Calculated properties

We ran r²SCAN+rVV10 on the etch step (*N)SiF3 + H2(g) → *NH + SiHF3(g) (H2 breaking the last Si-N back bond; once the site has reacted with 2 HF; the site also has a dative bond) on β-Si₃N₄(0001) surface with 6.0 NH₂ groups and 6.0 NH groups per nm² (1.50 nm² surface cell) (remark: the reference surface relaxed to a lower form; charges from the smooth valence density) and found that its Bader charge of the reacting Si atom at the transition state is 3.22 e and its Bader charge of the reacting N atom at the transition state is -2.14 e. We ran r²SCAN+rVV10 on the ligand transfer F* + AlCl(CH3)2 → CH3* + AlFCl(CH3), which hands CH3 to a top Si atom (originally bonded to 3 O and 1 F) on amorphous SiO2 with 4.1 F per nm² (1.45 nm² cell) (remark: one patch of a glass that a learned potential made) and found that its Bader charge of the reacting Si atom at the transition state is 3.30 e, its Bader charge of the reacting F atom at the transition state is -0.91 e, its Bader charge of the reacting Al atom at the transition state is 2.46 e and its Bader charge of the reacting C atom at the transition state is -0.88 e.